{"compound": "substitution equilibrium [Ge(OH)6]²⁻ + C2H2O4 ⇄ [Ge(C2O4)(OH)4]²⁻ + 2 H2O in aqueous medium", "system": "ligand, in any protonation state: oxalate", "method": "ωB97M-V/SMD//B3LYP-D4 with 12 explicit outer waters plus a DLPNO-CCSD(T) correction found without them", "remark": "not checked against measurements, and ωB97M-V/SMD's mean absolute error on binding constants is 1.8 log units", "log10 of the equilibrium constant at 25 °C": 17.5}
{"compound": "[Ti(OH)4(H2O)2](aq) + HNO2 ⇌ [Ti(NO2)(OH)3(H2O)](aq) + 2 H2O", "system": "ligand, in any protonation state: nitrite", "method": "DLPNO-CCSD(T)/CBS//B3LYP-D4 plus ωB97M-V/SMD solvation with no outer waters", "remark": "not checked against measurements, and ωB97M-V/SMD's mean absolute error on binding constants is 8.1 log units", "log10 of the equilibrium constant at 25 °C": 6.8}
{"compound": "[Ti(OH)4(H2O)2](aq) + C8H6O4(aq) = [Ti(C8H5O4)(OH)3(H2O)2](aq) + H2O", "system": "ligand, in any protonation state: phthalate", "method": "LC-ωPBE-D3(BJ)/SMD//B3LYP-D4 with no outer waters", "remark": "not checked against measurements, and ωB97M-V/SMD's mean absolute error on binding constants is 8.1 log units", "log10 of the equilibrium constant at 25 °C": 6.2}
{"compound": "ligand-exchange equilibrium [TeO(OH)5]⁻ + HF ⇌ [TeOF(OH)4]⁻ + H2O in water", "method": "ωB97M-V/SMD//B3LYP-D4 with no outer waters", "remark": "not checked against measurements, and ωB97M-V/SMD's mean absolute error on binding constants is 8.1 log units", "log10 of the equilibrium constant at 25 °C": 7.3, "standard Gibbs energy of reaction at 25 °C [kJ/mol]": -41.8}
{"compound": "substitution equilibrium [Hf(OH)6]²⁻ + C3H4O4 ⇄ [Hf(C3H2O4)(OH)4]²⁻ + 2 H2O in aqueous medium", "system": "ligand, in any protonation state: malonate", "method": "r2SCAN-D4/SMD//B3LYP-D4 with no outer waters", "remark": "not checked against measurements, and ωB97M-V/SMD's mean absolute error on binding constants is 8.1 log units", "log10 of the equilibrium constant at 25 °C": 21.6}
{"compound": "ligand-exchange equilibrium [SbF2(OH)4]⁻ + HF ⇌ [SbF3(OH)3]⁻ + H2O in water", "method": "LC-ωPBE-D3(BJ)/SMD//B3LYP-D4 with no outer waters", "remark": "not checked against measurements, and ωB97M-V/SMD's mean absolute error on binding constants is 8.1 log units", "log10 of the equilibrium constant at 25 °C": 6.8}
{"compound": "ligand-exchange equilibrium [AsO2(HO2)(OH)]⁻ + H2O2 ⇌ [AsO2(HO2)2]⁻ + H2O in water", "system": "ligand, in any protonation state: peroxide", "method": "ωB97M-V/SMD//B3LYP-D4 with 12 explicit outer waters", "remark": "not checked against measurements, and ωB97M-V/SMD's mean absolute error on binding constants is 1.8 log units", "log10 of the equilibrium constant at 25 °C": -2.2, "standard Gibbs energy of reaction at 25 °C [kJ/mol]": 12.7}
{"compound": "binding of HF to [MoO2F4]²⁻ in water to give [MoOF5(OH)]²⁻", "method": "ωB97M-V/SMD//B3LYP-D4 with 12 explicit outer waters plus a DLPNO-CCSD(T) correction found without them", "remark": "not checked against measurements, and ωB97M-V/SMD's mean absolute error on binding constants is 1.8 log units", "log10 of the equilibrium constant at 25 °C": -20.5}